Calculated properties

r2SCAN+SOC run on SrCa2LaNi [P4/mmm] finished: volume = 36.4 Å^3/atom
BLYP run on Co2PbGe2 [P-3m1] finished: volume = 18.1 Å^3/atom
SevenNet-l3i5 (machine-learned potential) run on Al2Ga2N2PAs [Fmm2] finished: volume = 15.8 Å^3/atom
MACE-MPA-0 (machine-learned potential) run on InGa4P2As3 [R3m], -1.2% biaxial strain in the (0001) plane finished: volume = 23.3 Å^3/atom